First-principles data

Q: What does WC give for TiZnGa [P63/mmc]?
A: The density of states within about 0.4 eV of the Fermi level is 0.487 states/eV per atom.